TASK predicts that V_O + 2 H near the a-Al2O3/a-SiO2 interface (1.2 angstroms inside the Al2O3 (amorphous) from interface 1) (remark: one site in one model; a metastable level in HSE06; the defect moves or rebonds away from this site; the same calculation in HSE06 missed its lab check) has a +2/+1 CTL referenced to the VBM of amorphous Al2O3 of 3.08 eV.